Cu3Al5 (Fmm2) was studied in r2SCAN, where its near-Fermi-level density of states (DOS, window half-width ≈ 0.2 eV) equals 0.306 states/eV per atom.